Compound	Symmetry	Functional	Bulk modulus [GPa]	experiment
Sr4Ru2CoNiSi4	P1	MACE-MPA-0 (machine-learned potential)	36	-
TaPd2Au	I4/mmm	DFT-r2SCAN	222	-
zinc-blende cadmium monoxide	-	SevenNet-l3i5 (machine-learned potential)	100	CdO (Fm-3m): bulk modulus = 140 GPa
Co2PdNi9	P4/mmm	EAM (force field)	174	-
ordered Sr2Zn0.5Cd0.5Ge2OS6	P-4	DFT-r2SCAN	47	-
VRh	P4/mmm	DFT-HSE06	267	-
Mg5BeNiS8	Immm	DFT-PBEsol	70	-
CsErSe2	R-3m	MACE-MPA-0 (machine-learned potential)	35	-